DFT results

Calculations on the reaction SiH3N(CH3)2* → N(CH3)2* + SiH3* on Ru/Si-terminated CsCl-type RuSi(110) precovered with 3.1 PF3 per nm² (0.97 nm² of surface per periodic cell) with RPBE//rev-vdW-DF2 (remark: the surface itself rearranges; no saddle was found on the path) yield an energy of the proposed path's top above the adsorbed reactant of 1.37 eV, an energy of the proposed path's top relative to the gas-phase reactant of 1.21 eV and an energy of the proposed path's top less that on the clean surface, both relative to the gas of 0.98 eV. With RPBE//rev-vdW-DF2, we obtain for the reaction AlH3(N(CH3)3)* → AlH3* + N(CH3)3* on Al/Ir-terminated IrAl(110) precovered with 9.8 F per nm² (1.02 nm² of surface per periodic cell) (remark: the surface itself rearranges; a bond is so stretched that an adsorbate may be little more than its pieces; the layer rearranges into a lower form than its reference; it may split as it lands; the layer has a lower arrangement that the search missed; counts from the reactant's rearranged layer; the search may have missed a lower arrangement of the layer; may include a further rebuilding of the surface; no saddle was found on the path) an energy of the proposed path's top above the adsorbed reactant of 0.45 eV. With optB88-vdW//rev-vdW-DF2, we obtain for the reaction SiClOCH(CH3)2* → SiOCH(CH3)2* + Cl* on Si/Ti-terminated Ti5Si3(0001) (remark: the same calculation in rev-vdW-DF2 missed its lab check; the program warned about an electronic state; the barrier may be far too high, as the top wasn't joined to the reactant; no saddle, as the path falls straight to the products) an energy of the proposed path's top above the adsorbed reactant of 0.96 eV. Calculations on Mo(PF₃)₄* → Mo(PF₃)₃* + PF₃* on Si-terminated Mo₅Si₃(110) with rev-vdW-DF2 (remark: this method missed its lab check; no saddle was found on the path) yield an energy of the proposed path's top above the adsorbed reactant of 0.76 eV. Calculations on the reaction Mo((CH3)3CN)(N(CH3)2)* → Mo(N(CH3)2)* + (CH3)3CN* on Mo/Si-terminated tetragonal MoSi2(110) with rev-vdW-DF2 (remark: this method missed its lab check; no saddle, and the path may rise further) yield an energy of the proposed path's top above the adsorbed reactant of 0.96 eV. Calculations on TaI₅* scission to TaI₄* + I* on Al-terminated Al₃Ta (110) precovered by 5.7 I nm⁻² (1.4 nm² of surface per periodic cell) with optB88-vdW//rev-vdW-DF2 (remark: the same calculation in rev-vdW-DF2 missed its lab check on clean surfaces' barriers; the layer rearranges into a higher form than its reference, and a lower one may exist; no saddle was found on the path) yield an energy of the proposed path's top above the adsorbed reactant of 0.59 eV. With optB88-vdW//rev-vdW-DF2, we obtain for the reaction Ir(C2H4)2(Cp)* → Ir(cyclo[CCHCHCHCH])(C2H4)2* + H* on Ir(211) precovered with 7.7 CO per nm² (1.82 nm² of surface per periodic cell) (remark: the same calculation in rev-vdW-DF2 missed its lab check on clean surfaces' barriers; the barrier may be far too high, as the top wasn't joined to the reactant; no saddle, as the path falls straight to the products) an energy of the proposed path's top above the adsorbed reactant of 1.28 eV. With r²SCAN+rVV10//rev-vdW-DF2, we obtain for Hf(NH₃)F(ad) → Hf(NH₂)(HF)(ad) on HfN(100) (Hf/N-terminated) (remark: the same calculation in rev-vdW-DF2 missed its lab check; probably too high; no saddle, and the path may rise further; a reactant or product has no intact minimum) an energy of the proposed path's top above the adsorbed reactant of 2.38 eV. With rev-vdW-DF2, we obtain for the reaction Ti(N(CH3)2)2Cl2* → Ti(CH3NCH2)(N(CH3)2)Cl2* + H* on Al-terminated γ-TiAl(110) precovered with 3.7 N(CH3)2 per nm² (1.37 nm² of surface per periodic cell) (remark: this method missed its lab check on clean surfaces' barriers; the program warned about an electronic state; no saddle was found on the path) an energy of the proposed path's top above the adsorbed reactant of 1.69 eV and an energy of the proposed path's top relative to the gas-phase reactant of 1.10 eV. With rev-vdW-DF2, we obtain for the reaction Si3H8* → SiH3SiH2* + SiH3* on Si-terminated MnP-type RhSi(011) (axes b < a < c) precovered with 4.4 CH2CHCH2 per nm² (1.58 nm² of surface per periodic cell) (remark: this method missed its lab check on clean surfaces' barriers; no saddle, and the path may rise further) an energy of the proposed path's top above the adsorbed reactant of 2.81 eV and an energy of the proposed path's top relative to the gas-phase reactant of 2.37 eV. Calculations on Al(CH₃)₃Cl* dissociation into Al(CH₃)₂Cl* and CH₃* on Mo(321) with r²SCAN+rVV10//rev-vdW-DF2 (remark: the same calculation in rev-vdW-DF2 missed its lab check; no saddle, as the path falls straight to the products; further bonds break past the saddle; the top lies below the separated reactants or products) yield an energy of the proposed path's top above the adsorbed reactant of -0.07 eV. With RPBE//rev-vdW-DF2, we obtain for cyclo[CH(SiCl₃)CHCHCHCH]* → (Cp)* + SiCl₃* on the Sc/Si-terminated ScSi(010) surface (axes c < a < b) (remark: no saddle was found on the path) an energy of the proposed path's top above the adsorbed reactant of 0.00 eV and an energy of the proposed path's top relative to the gas-phase reactant of -0.27 eV.